First-principles data

Task: estimate the LAK on r2SCAN geometries result for a Ga atom (bonded to 4 O; 3.77 Å from the defect) at an O vacancy (charge +2; the missing O was bonded to 1 In, 1 Ga and 1 Zn; nearest metals Ga at 2.0 Å, Zn at 2.1 Å, In at 2.3 Å, Ga at 2.6 Å and Ga at 3.3 Å) in a-InGaZnO4 (low density, 5.53 g/cc) (remark: such values missed their lab check; a learned potential made the glass; includes a lasting rearrangement of the glass).
Answer: ⁷¹Ga quadrupolar coupling constant C_Q -16.5 MHz